First-principles data

[transition-state theory on r2SCAN+rVV10] a-MoO3 surface (4.1 OH nm⁻²) representing the native oxide of molybdenum, reaction O-H* + Ru(EtCp)(NC4H4) → O-Ru(EtCp)* + pyrrole (Ru(EtCp)(NC4H4) = (ethylcyclopentadienyl)(pyrrolyl)ruthenium), 1.46 nm² cell, gas at 10 Pa (remark: this method missed its lab check on sticking probabilities; an upper limit; from a constrained structure, not a true saddle; one patch of a glass that a learned potential made; with estimated vibrations): log10(r_net / s⁻¹) per site at 150 °C, competing reactions neglected = 4.2, log10(r_net / s⁻¹) per site at 250 °C, competing reactions neglected = 4.1, log10(r_net / s⁻¹) per site at 350 °C, competing reactions neglected = 3.9, log10(r_net / s⁻¹) per site at 450 °C, competing reactions neglected = 3.4
[transition-state theory on r2SCAN+rVV10] methylated amorphous SiO2 with 2.8 Si-CH3/nm² and 1.4 OH/nm² (model of SiOCH), reaction O-H* + Ru(tmm)(CO)3 → O-Ru(CO)3(tmm·H)* (Ru(tmm)(CO)3 = tricarbonyl(trimethylenemethane)ruthenium), 1.45 nm² cell, gas at 10 Pa (remark: this method missed its lab check on sticking probabilities; one patch of a glass that a learned potential made; the product can fall back, so it assumes a further step that takes 1 s; the saddle may be that of another motion; the slab may have a lower form): log10(r_net / s⁻¹) per site at 150 °C, competing reactions neglected = -6.7, log10(r_net / s⁻¹) per site at 250 °C, competing reactions neglected = -7.0, log10(r_net / s⁻¹) per site at 350 °C, competing reactions neglected = -8.0, log10(r_net / s⁻¹) per site at 450 °C, competing reactions neglected = -8.8
[transition-state theory on rev-vdW-DF2//r2SCAN+rVV10] amorphous Si3N4, surface groups: 4.3 NH2/nm² + 4.3 NH/nm², reaction [C5H7O2]* + MoO2Cl2 → Cl* + [C5H7O2]MoO2Cl at a full inhibitor layer of acetylacetone (enol) (bound by Hacac + NH2* → C5H7O2* + NH3; 3.4 per nm²), 1.16 nm² cell, gas at 10 Pa (remark: not checked against measurements; a higher saddle may lie on the way; its edge-sharing tetrahedra may be unusually reactive; one patch of a glass that a learned potential made; the slab has a lower form; with estimated vibrations): log10(r_net / s⁻¹) per site at 250 °C, competing reactions neglected = -25.9, log10(r_net / s⁻¹) per site at 400 °C, competing reactions neglected = -20.2, log10(r_net / s⁻¹) per site at 550 °C, competing reactions neglected = -16.5
[transition-state theory on optB88-vdW//r2SCAN+rVV10] clean Ru(0001) surface, reaction [C6H17N2Si]* + CoCp(CO)2 → [C6H17N2Si]Co(C5H5)(CO)* + CO (CoCp(CO)2 = dicarbonyl(cyclopentadienyl)cobalt) at a full inhibitor layer of bis(dimethylamino)dimethylsilane (bound by SiMe2(NMe2)2 → SiC6H17N2* + ½ H2; 1.9 per nm²), 1.57 nm² cell, gas at 10 Pa (remark: not checked against measurements; its electronic state is in doubt; with estimated vibrations): log10(r_net / s⁻¹) per site at 150 °C, competing reactions neglected = -16.1, log10(r_net / s⁻¹) per site at 250 °C, competing reactions neglected = -13.4, log10(r_net / s⁻¹) per site at 350 °C, competing reactions neglected = -11.5